DFT results

| Compound | Symmetry | Case | Theory | Remark | Result |
|---|---|---|---|---|---|
| Al3InGa4P6Sb2 | Pm | - | r²SCAN | doubtful: the gap is so narrow that the bands may be inverted | direction-averaged hole mass m_h (harmonic mean) 0.200 mₑ |
| Al3GaTeSeS2 | Cm | - | rev-vdW-DF2 | doubtful | direction-averaged hole mass m_h (harmonic mean) 0.292 mₑ |
| BaSrBi2Cu2S6 | Amm2 | - | WC | doubtful | direction-averaged hole mass m_h (harmonic mean) 1.799 mₑ |
| LiGeBiTe3 | P3m1 | - | LAK | - | direction-averaged hole mass m_h (harmonic mean) 0.373 mₑ |
| Hf2SSe3 | Pmn2_1 | atomically thin sheet, 1L | r2SCAN+D3(BJ) | - | direction-averaged hole mass m_h (harmonic mean) 0.207 mₑ |
| Cs2RbTaS2Se2 | Fmm2 | - | GGA-PBEsol | - | direction-averaged hole mass m_h (harmonic mean) 1.614 mₑ; polycrystalline shear modulus in the Voigt-Reuss-Hill approximation 5.14 GPa; aggregate Young's modulus Y (VRH) 13.92 GPa; highest phonon frequency at q = 0 for the cell used in the calculation 425.1 cm-1; E_mix (ref. Rb3TaS2Se2 and Cs3TaS2Se2, both Fmm2) 7.750 meV per atom; isotropic Poisson ratio (VRH) 0.354 |
| CaSbO4 | P-1 | - | GGA-PBEsol | doubtful | direction-averaged hole mass m_h (harmonic mean) 7.119 mₑ |
| Hg3ZnS4 | Cm | - | r2SCAN+rVV10 | doubtful: the gap is so narrow that the bands may be inverted | direction-averaged hole mass m_h (harmonic mean) 0.115 mₑ |
| NaMg2InSe4 | I-42m | - | r²SCAN | doubtful | direction-averaged hole mass m_h (harmonic mean) 0.647 mₑ |
| antiferrodistortive strontium titanium trioxide | - | - | r²SCAN | doubtful | direction-averaged hole mass m_h (harmonic mean) 1.285 mₑ |
| Cd2Hg4SeS5 | P1 | - | r²SCAN | doubtful: the gap is so narrow that the bands may be inverted | direction-averaged hole mass m_h (harmonic mean) 0.088 mₑ |
| NaSnBr3 | Cmc21 | sheet, 2 layers | r2SCAN+rVV10 | - | direction-averaged hole mass m_h (harmonic mean) 1.010 mₑ |
| GaAlSeS | P3m1 | atomically thin sheet, 2-layer-thick film | r2SCAN+D3(BJ) | - | direction-averaged hole mass m_h (harmonic mean) 4.076 mₑ |
| InAl2Ga3PAs5 | Cm | - | r²SCAN | - | direction-averaged hole mass m_h (harmonic mean) 0.178 mₑ; E_mix (ref. InAl5PAs5 and InGa5PAs5, both Cm) 1.500 meV per atom |
| Na2CdSiSe4 | I-42m | - | TASK | - | direction-averaged hole mass m_h (harmonic mean) 1.069 mₑ |
| SnSiO4 | P6_3mc | - | EV93 | doubtful | direction-averaged hole mass m_h (harmonic mean) 2.974 mₑ |
| Ga2S5 | I4/m | - | r²SCAN | doubtful | direction-averaged hole mass m_h (harmonic mean) 0.845 mₑ |
| Y2Sc4Al3InN10 | C2/m | - | GGA-PBEsol | - | direction-averaged hole mass m_h (harmonic mean) 0.523 mₑ; E_mix (ref. YSc2In2N5 and YSc2Al2N5, both C2/m) 7.554 meV per atom |
| Mg3CdSn2O8 | Pm | - | TASK | doubtful | direction-averaged hole mass m_h (harmonic mean) 7.866 mₑ |
| AgP3O8 | C2/m | - | LDA | - | direction-averaged hole mass m_h (harmonic mean) 5.034 mₑ |
| In2GaP2Sb | I-4m2 | - | r²SCAN | - | direction-averaged hole mass m_h (harmonic mean) 0.100 mₑ |
| AlPTe2Se2 | P1 | - | HSE | doubtful | direction-averaged hole mass m_h (harmonic mean) 0.795 mₑ |
| TlHgInBr3Cl3 | P1 | - | LDA | - | direction-averaged hole mass m_h (harmonic mean) 1.069 mₑ |
| GaAl7Sb2As6 | Pmm2 | - | r²SCAN | - | direction-averaged hole mass m_h (harmonic mean) 0.240 mₑ; E_mix (ref. GaAl7As8 and GaAl7Sb8, both Pmm2) 41.03 meV per atom |
| CsMgP | P4/nmm | - | TASK | doubtful | direction-averaged hole mass m_h (harmonic mean) 1.009 mₑ |
| SrCaMgP2 | Cmc2_1 | - | r²SCAN | - | direction-averaged hole mass m_h (harmonic mean) 0.515 mₑ; polycrystalline shear modulus in the Voigt-Reuss-Hill approximation 33.50 GPa; aggregate Young's modulus Y (VRH) 81.87 GPa; isotropic Poisson ratio (VRH) 0.222; polycrystalline P-wave velocity 5.736 km s⁻¹; transverse wave speed c_T in a polycrystalline solid 3.429 km s⁻¹ |
| Sn8TeS7 | Cm | - | r2SCAN+rVV10 | - | direction-averaged hole mass m_h (harmonic mean) 0.553 mₑ; E_mix (ref. SnS and SnTe, both Pnma) 21.66 meV per atom |
| InGa5Se5S | Cm | - | r2SCAN-L | - | direction-averaged hole mass m_h (harmonic mean) 0.324 mₑ |
| Ga2Ge2O7 | P2_1/c | - | r²SCAN | doubtful | direction-averaged hole mass m_h (harmonic mean) 2.162 mₑ |
| LaInZnTe3 | P2_1/m | - | AM05 | - | direction-averaged hole mass m_h (harmonic mean) 0.479 mₑ |
| Sc3Ag3TeSe5 | P31m | - | r²SCAN | - | direction-averaged hole mass m_h (harmonic mean) 0.297 mₑ; polycrystalline shear modulus in the Voigt-Reuss-Hill approximation 20.27 GPa; aggregate Young's modulus Y (VRH) 55.14 GPa; E_mix (ref. ScAgTe2 and ScAgSe2, both P-3m1) 5.216 meV per atom; isotropic Poisson ratio (VRH) 0.360; polycrystalline P-wave velocity 3.929 km s⁻¹ |
| Pb3Se2Br2 | P-1 | - | LDA | - | direction-averaged hole mass m_h (harmonic mean) 0.401 mₑ |